Mo6SbS8 (R-3), +4.5% biaxial strain in the (0001) plane, other dimensions held by rev-vdW-DF2 -> density of states within about 0.4 eV of the Fermi level 0.515 states/eV per atom